Simulation summary

Cd₅(BO₃)₃F [#8] by DFT (r2SCAN) -> theoretical band gap 2.26 eV
Bi2GeO5 [Cmc21] by hybrid DFT (HSE06) -> theoretical band gap 3.76 eV; vs experimental value: Bi2GeO5 (orthorhombic, Cmc21): optical gap 3.35 eV (powder, nanostructure, from absorption edge near 370 nm, nanosheet microflowers, UV-vis diffuse reflectance)
Ag₂In₂Se₃S [#5] by hybrid DFT (HSE06) -> theoretical band gap 1.18 eV
Cs₃Pd₂Br₇ [#139] by hybrid DFT (HSE06) -> theoretical band gap 1.23 eV
CaYNi₄P₄ [#123] by DFT (r2SCAN) -> theoretical band gap 0.00 eV
CuIn2GeO6 [P1] by r²SCAN+U -> theoretical band gap 2.07 eV
Tl₄WF₆ [#128] by hybrid DFT (HSE06) -> theoretical band gap 0.00 eV
Na₃Br₂Cl [#71] by hybrid DFT (HSE06) -> theoretical band gap 5.66 eV
Y₃(BO₃)S₃ [#2] by hybrid DFT (HSE06) -> theoretical band gap 2.47 eV
KIn(SeO₃)₂ [#62] by hybrid DFT (HSE06) -> theoretical band gap 4.80 eV
Nb₃Ru [#225] by DFT (r2SCAN) -> theoretical band gap 0.00 eV
Au₂O(TeO₃)₂ [#32] by hybrid DFT (HSE06) -> theoretical band gap 2.62 eV